Computed values

Ni2Si (Pnma), K on Si's site by PBEsol on r2SCAN geometries (remark: not checked against measurements) -> dissolution energy of K with elemental bulk K and Si as reference states 6.23 eV
amorphous In-Ga-Zn oxide (In:Ga:Zn = 3:2:1), O atom (bonded to 2 In and 2 Zn; 2.65 Å from the defect) at an O vacancy (charge +2; the missing O was bonded to 3 In and 1 Zn; nearest metals In at 2.3 Å, In at 2.3 Å, Zn at 2.5 Å, In at 2.5 Å and Ga at 3.4 Å) by r2SCAN (remark: not checked against measurements; a learned potential made the glass; includes a lasting rearrangement of the glass; without the cell's charged background, about 0.2 eV higher per unit of positive charge; with the core hole its sign may differ) -> ΔE<sub>B</sub>(O 1s, initial state) with respect to the pristine-film O average 0.28 eV, change in the atom's initial-state O 1s binding energy on introducing the defect 0.24 eV
amorphous multicomponent oxide with In, Ga and Zn cations in a mole ratio of 1:4:1, O atom (neighbours Ga at 1.87 Å (which has 4 O), Ga at 1.92 Å (5 O), Ga at 1.94 Å (4 O), In at 2.62 Å (6 O)), melt-quench model no. 2, without defects, 1 eV smearing, energy calibration from the experimental ZnO peak position by r2SCAN with half a core hole (remark: not checked against measurements; a learned potential made the glass) -> absorption cross-section at the only O K-edge peak 1.44 Mb
α-alumina (R-3c, rhombohedral), Ir<sub>Al</sub> center, charge -2, spin 1, about C3 symmetry, nucleus: O with 3 Al at 1.77 to 1.89 Å and 1 Ir at 2.13 Å, 2.13 Å from the atom with the most spin, mean of 3 alike by HSE06 (remark: this charge is never the stable one) -> spin-up minus spin-down p occupation in the atom's PAW sphere 0.038 electrons
the gas-phase ion-pair formation e⁻ + Ir(iPr-amd)(C2H4) → Ir(iPr-amd)⁻ (rearranged) + C2H4⁺ + e⁻, iPr-amd: N,N'-diisopropylacetamidinato by ωB97M-V//ωB97X-D3(BJ) (remark: not checked against measurements; includes a large, rough spin-orbit shift; a ground state's spin is unsure) -> thermodynamic threshold (T = 0 K) 12.01 eV
beta-gallium oxide (C2/m, monoclinic), (In<sub>Ga</sub>–V<sub>O</sub>) defect complex, charge +1, spin 1/2, on the Ga site with 4 O at a mean 1.84 Å and the O site with 3 Ga at a mean 1.91 Å, about Cs symmetry, nucleus: Ga with 4 O at 1.82 to 1.92 Å, 5.6 Å from the atom with the most spin by r2SCAN on HSE06 geometries (remark: this charge is never the stable one) -> ⁶⁹Ga nuclear quadrupole coupling eQV_zz/h 23.4 MHz, ∫(ρ↑ − ρ↓) dV over the atom's Voronoi cell 0.003 electrons
HZO (Pc, monoclinic), (W<sub>Hf</sub>–V<sub>Zr</sub>) defect complex, polar orthorhombic phase, Hf and Zr in alternate (001) planes, charge -3, spin 1/2, about C1 symmetry, nucleus: Zr with 7 O at 2.03 to 2.26 Å, 3.75 Å from the atom with the most spin by HSE06 -> ∫(ρ↑ − ρ↓) dV over the atom's Voronoi cell 0.008 electrons, atomic s spin population ρ<sub>s</sub> (PAW sphere) 0.002 electrons, d-projected spin magnetization within the atom's PAW sphere 0.006 electrons
Si<sub>0.5</sub>Ge<sub>0.5</sub>(100)-p(2×2) buckled-dimer surface, no adsorbates, etch step NF3(g) → F (on 1 Si) + NF2 (on 1 Ge) (NF3 breaking its N-F bond), simulation box with 1.22 nm² in-plane area by HSE06-D3(BJ)//r2SCAN+rVV10 (remark: its k-points omit Γ, so the gap may be too wide; one random arrangement of the alloy) -> calculated thin-slab bandgap (before the etch step, surface states included) 0.92 eV, E<sub>HOMO</sub> − E<sub>vac</sub> of the slab before reaction -5.42 eV, lowest unoccupied level of the slab relative to the vacuum level before reaction -4.51 eV, calculated electronic gap of the thin slab model at the TS geometry, counting surface states 0.94 eV, calculated electronic band gap of the product-adsorbed thin slab, with surface states included 0.80 eV
O<sub>2</sub> on cubic (zinc-blende) ZnS(110) precovered with one H<sub>2</sub>S per top Zn site, of which one third is dissociated as SH + H, coverage 0.82 per nm², reacted: split into OH2 (with H2 from the surface, on Zn) and O (on S), 1 O-O bond opened by HSE06-D3//r2SCAN+rVV10 (remark: not checked against measurements; other products may be lower) -> E<sub>ads</sub> for reactive adsorption from the gas phase (negative if exothermic) -2.74 eV
Pca2₁ Hf<sub>0.5</sub>Zr<sub>0.5</sub>O<sub>2</sub> with 12.5% Al on cation sites, compensated by vacancies on 3.12% of O sites, (001)-oriented film at 0% epitaxial strain, biaxial, one Hf<sub>14</sub>Zr<sub>14</sub>Al<sub>4</sub>O<sub>62</sub> special quasirandom structure, uniform switching through the t-phase by r2SCAN+rVV10 (remark: not checked against measurements; a more distorted form of the stress-free polar phase is lower; the tetragonal structure is distorted; the reversed state isn't stable) -> energy barrier to attain the tetragonal phase 4.6 meV per formula unit
magnesium oxide, (Sc<sub>Mg</sub>–V<sub>Mg</sub>) defect complex, charge +1, spin 1, about C2v symmetry, nucleus: O with 6 Mg at 2.06 to 2.13 Å, 2.94 Å from the atom with the most spin, mean of 2 alike by DD-PBE0 on HSE06 geometries (remark: HSE06, which gave the structure, may spread the hole too far) -> isotropic hyperfine interaction with the oxygen-17 nucleus -1.03 MHz, anisotropic ¹⁷O hyperfine coupling constant b (A∥ = a + 2b) -2.16 MHz, nuclear quadrupole coupling constant of ¹⁷O -0.65 MHz, ∫(ρ↑ − ρ↓) dV over the atom's Voronoi cell 0.022 electrons
fluorinated (111)-oriented slab of bixbyite Y<sub>2</sub>O<sub>3</sub> with 3.1 × 10¹⁴ fluorine atoms per cm², reaction Y(NMe2)2* + F* + HNMe2(g) → Y(NMe2)3* + HF(g) at a top Y atom (originally bonded to 3 O and 3 F), periodic surface cell, 1.94 nm² in area by rev-vdW-DF2//r2SCAN+rVV10 (remark: not checked against measurements; a state may be metastable) -> ligand uptake energy (negative = exothermic) 2.32 eV
the gas-phase dissociative ionization e⁻ + YCl2(NiPr2) → YCl2⁺ + NiPr2 + 2 e⁻ by ωB97M-V//ωB97X-D3(BJ) (remark: not checked against measurements) -> thermodynamic threshold (T = 0 K) 10.53 eV
H-terminated Ge(111) (one H per surface Ge atom), etch step (*Ge)SiHF2 → *GeF + SiHF(g) (SiHF leaving), simulation box with 1.25 nm² in-plane area by rev-vdW-DF2//r2SCAN+rVV10 (remark: r2SCAN+rVV10 missed its lab check on barriers; the products lie above the transition state; the saddle covers only part of the step; the saddle may be that of another motion) -> activation energy 2.60 eV, overall energy barrier (largest increase from any state to a subsequent one, including desorption) 3.31 eV
C (Fd-3m), Pd on C's site, in its lowest form at each charge by r2SCAN (remark: the spin is unsure) -> ε(0/-) − E<sub>v</sub> 2.99 eV, pressure coefficient of the (0/-1) transition level relative to the valence band maximum 4 meV/GPa, ∂(E<sub>CBM</sub> − ε(0/-1))/∂P 1 meV/GPa
Si<sub>52</sub>N<sub>56</sub>H<sub>16</sub> model of Si-rich a-SiN:H with 13% hydrogen content, reaction Si-Si + NH3 → Si-NH2 + H-Si of one molecule with one Si-Si bond, minimum encountered when sampling such bonds by r2SCAN on r2SCAN+rVV10 geometries (remark: the same calculation in r2SCAN+rVV10 missed its lab check on reaction energies; the glass is a bond-switching model) -> E(product) − E(empty glass) − E(free molecule) -2.20 eV
cubic BAs (F-43m), interstitial Fe, charge +1, 3 unpaired electrons by HSE06 (remark: its small supercell probably lowers the symmetry; rough, as its electronic state depends on the k-points) -> Fe self-force constant along the softest principal axis 9.6 eV/Å², intermediate principal on-site spring constant k<sub>mid</sub> of iron 9.8 eV/Å², on-site IFC of Fe (stiffest axis) 16.1 eV/Å²
amorphous In-Ga-Zn oxide (In:Ga:Zn = 2:3:1), Zn atom (bonded to 4 O; 2.80 Å from the defect) at an O vacancy (charge 0; the missing O was bonded to 1 In, 2 Ga and 1 Zn; nearest metals In at 1.6 Å, Ga at 1.7 Å, Ga at 2.3 Å, Zn at 2.8 Å and Ga at 3.4 Å) by LAK on r2SCAN geometries (remark: such values missed their lab check; a learned potential made the glass) -> electric quadrupole interaction constant C_Q(⁶⁷Zn) 39.8 MHz
transition state of neutral hydrolysis of the Ta-O bond in TaO(OH)<sub>2</sub>-OTaO(OH)<sub>2</sub> (Ta<sub>2</sub>O<sub>5</sub> cluster) in aqueous solution, 3 further explicit waters, in pure water, hydrolysis; at this point: Ta-O breaks and H transfer by ωB97M-V/SMD//B3LYP-D4 -> Wiberg index of the scissile Ta–O bond to the leaving group 0.09, IAO charge on the central Ta atom 1.92 e, leaving-oxygen IAO charge -0.81 e
hydroxylated (-111) face of monoclinic-phase ZrO<sub>2</sub> bearing 4.5 bridging OH groups per square nanometer, C atom (bonded to H and 2 C; one of 5 alike) of intact adsorbed aniline, surface coverage 0.75 nm⁻² by HSE06 ΔSCF on r2SCAN+rVV10 geometries (remark: not checked against measurements; a bond of the surface opens) -> C 1s binding energy shift referenced to the C bonded to H and 2 C in gas-phase C6H5NH2, average of 5 such atoms -0.60 eV
AsH3 adsorbed on bare Pd(111), coverage 0.95 per nm², intact by rev-vdW-DF2 (remark: the same calculation in r2SCAN+rVV10 missed its lab check; at best metastable, as a reacted form is lower in r2SCAN+rVV10) -> adsorbate binding energy E<sub>b</sub> (more negative = stronger binding) -1.19 eV
platinum in place of an tantalum atom in amorphous Ir<sub>45</sub>Ta<sub>55</sub>, mean of the per-site values by RPBE on r2SCAN geometries (remark: not checked against measurements; a learned potential made the glass; only 2 sites gave a value; sites were chosen for an easy hop of the host's atom) -> vacancy binding energy, E<sub>b</sub>, with a neighbouring Ta vacancy (positive if attractive) -0.52 eV, energy barrier for hopping into an adjacent Ta vacancy 0.26 eV
reaction SiH<sub>3</sub>N(CH<sub>3</sub>)<sub>2</sub>* → SiH<sub>2</sub>N(CH<sub>3</sub>)<sub>2</sub>* + H* on Si-terminated CoSi<sub>2</sub>(111) precovered with 1.3 iPr-amd per nm², 1.49 nm² cell, iPr-amd: N,N'-diisopropylacetamidinate by harmonic transition-state theory on RPBE//rev-vdW-DF2 (remark: it may split as it lands; may be too fast, as any rise to the separated fragments isn't counted; the reactant is unbound in this method, so this means little) -> decadic logarithm of the forward rate coefficient in s⁻¹ at 200 °C 8.2, decadic logarithm of the forward rate coefficient in s⁻¹ at 300 °C 9.0, decadic logarithm of the forward rate coefficient in s⁻¹ at 400 °C 9.5
BN (F-43m), C on N's site next to C on N's site, in its lowest form at each charge by HSE06 (remark: not checked against measurements) -> Fermi level above E<sub>V</sub> at which the stable charge state changes between +1 and 0, for a hydrostatic volume change of -1.5% 0.023 eV, Fermi level above E<sub>V</sub> at which the stable charge state changes between +1 and 0, for a hydrostatic volume change of +1.5% 0.105 eV, ε(+1/0) − E<sub>VBM</sub> for the lowest-energy orientation under [110] uniaxial stress at +1% strain 0.024 eV